Within TM, Sr4Sb2O (space group I4mm) (remark: doubtful) is found to have a hole mass (harmonic mean over directions) of 0.298 m_e.